reaction TiBr4(g) + 3/2 SiH3Cl(g) → TiSi(s) + 1/2 SiHCl3(g) + 4 HBr(g) by ωB97M-V with measured sublimation enthalpies and rev-vdW-DF2's formation energy of the solid (remark: this method missed its lab check) => enthalpy of reaction at 298 K 1.81 eV
carbon in P6$_3$/mmc, hexagonal, layered graphitic form, fully relaxed tensile deformation in the [0001] direction by r2SCAN+rVV10 => minimum phonon frequency over q-points commensurate with a small supercell at a tensile strain of 12.5% (excluding acoustic modes at Γ, imaginary given as negative) 0.33 THz
reaction of adsorbed hfac with adsorbed NH$_3$ to give adsorbed Hhfac and adsorbed NH$_2$ on Rh(211), Hhfac: hexafluoroacetylacetone (enol), hfac: hexafluoroacetylacetonate by rev-vdW-DF2 (remark: not checked against measurements) => reaction energy at infinite separation of the adsorbed species -0.20 eV
gas-phase dissociative ionization e⁻ + SiMe2(OiPr) → SiMe(OiPr)⁺ + CH3 + 2 e⁻ by PBE0-D3(BJ)//ωB97X-D3(BJ) (remark: not checked against measurements) => E$_{th}$ (thermochemical, 0 K) 9.88 eV
anatase polymorph of TiO$_2$ with 1 Sr and 2 Ta incorporated substitutionally at Ti sites for every 16 formula units, most stable configuration found, cell and ions fully relaxed, C2 symmetry, ideal anatase axes (a ≤ b), single-domain response at fixed strain, T = 0 K by r2SCAN+rVV10 with PBEsol's Born charges and ε∞ (remark: this method missed its lab check) => large-signal ε$_r$ (E ∥ b, ±1 MV/cm) 48.0, P$_{ind}$ along b (E = 1 MV/cm, stiffer sense) 4.12 μC/cm², W$_{st}$ (1 MV/cm, E ∥ b, stiffer sense) 2.05 J/cm³, b-axis polarisation at 1 MV/cm relative to zero field (softer sense) 4.20 μC/cm², energy storage density at 1 MV/cm along b, in the softer direction 2.09 J/cm³
a free-standing (001) film of 3 cation layers cut from polar orthorhombic (Pca21) ZrO2, polar axis c, bare, faces named by its polarization as cut by r2SCAN+rVV10 (remark: not checked against measurements; the film left that phase as it relaxed, and what it became depends on the search) => ⟨q$_{Bader}$⟩ of cations in cation layer 1 (numbered from the surface that P points to) 2.60 e, ⟨q$_{Bader}$⟩ of cations in cation layer 2 (numbered from the surface that P points to) 2.65 e, ⟨q$_{Bader}$⟩ of cations in cation layer 3 (numbered from the surface that P points to) 2.60 e
N dangling bond (backed by three Ga) with O in place of the N near the interface of Al2SiO5 on GaN(0001), 1.2 Å into the GaN from its (000-1) nitrogen-face interface with Al$_2$SiO$_5$ (interface 2) by r2SCAN (remark: one site in one model; shallow levels aren't counted) => preferred charge state in the p-type limit (Fermi level at the GaN VBM) 1 e, q (E$_F$ at GaN CBM) 0.00 e
a free-standing (010) film of 6 cation layers cut from polar orthorhombic (Pca21) HfO2, polar axis c, with 2 H2O taken up on each face per 26 Å² cell by r2SCAN+rVV10 (remark: not checked against measurements) => average bond length of 4-fold coordinated surface O 2.16 angstrom, ⟨q$_{Bader}$⟩ of surface O_4c -1.33 e, average metal–OH bond length of surface μ_1-OH 1.99 angstrom, average Bader charge per surface OH with 1 cation neighbor -0.66 e, mean cation–OH bond distance for 2-fold coordinated OH at the surface 2.14 angstrom, ⟨q$_{Bader}$⟩ of μ_2-OH at the surface -0.67 e